Simulation summary

r²SCAN+D4 predicts that ordered ZnGeAs₁.₅P₀.₅ [Fmm2] has a net magnetic moment μ of 0.0 Bohr magnetons per atom.